HSE06 predicts that the (110) surface of SnPtO4 (I41md) (6.9 Å film) has a calculated smallest direct gap of 1.575 eV.
HISS predicts that the (100) facet of IrSbS (Pca2_1, orthorhombic) (12.1 Å film) has a calculated smallest direct gap of 1.185 eV.
HSEsol gives the (11-20) facet of ZnKSb (P-6m2, hexagonal) (9.0 Å film) a calculated smallest direct gap of 1.378 eV.
N12-SX gives InAl3P2Sb2 (R3m) a calculated smallest direct gap of 1.353 eV.
LDA predicts that Na2ZnPH (P21/m) has a calculated smallest direct gap of 1.624 eV.
HSE06 predicts that AlIn2As3 (C2, monoclinic) has a calculated smallest direct gap of 1.100 eV.
HISS gives Al2InP2As (P6_3mc, hexagonal) a calculated smallest direct gap of 2.152 eV.
r2SCAN+D3(BJ)-ATM predicts that the (11-20) facet of SrNa2O2 (P-3m1, trigonal) (5.6 Å film) has a calculated smallest direct gap of 1.988 eV.
HSE06 predicts that the (100) surface of Ba4AsBr5 (Immm) (9.7 Å film) has a calculated smallest direct gap of 1.692 eV.
GGA-PBEsol gives Cu2SiS2Se (Imm2, orthorhombic) a calculated smallest direct gap of 0.343 eV.
HSE06 gives the (010) facet of CdCaBaPAs (Cmc2_1, orthorhombic) (8.6 Å film) a calculated smallest direct gap of 1.073 eV.
vdW-DF predicts that the (100) facet of AlCsH2 (Cmcm, orthorhombic) (14.8 Å film) has a calculated smallest direct gap of 0.333 eV.
r²SCAN gives Tl2ZrF6 (P-3m1) a calculated smallest direct gap of 5.569 eV.
In the lab, bulk CaTiO3 (orthorhombic perovskite, Pnma) shows a smallest direct gap of 3.5 eV (Gamma-Gamma, approximate). GGA-PBEsol gives the (10-11) surface of CaTiO3 (R-3) (8.7 Å film) a calculated smallest direct gap of 3.709 eV.
HSE06 gives Ca2CdSbBi (Cmc21) a calculated smallest direct gap of 0.566 eV and a hole mass (harmonic mean over directions) of 0.124 m_e.
optB88-vdW gives HfZrS2Se2 (Pm) a calculated smallest direct gap of 0.835 eV.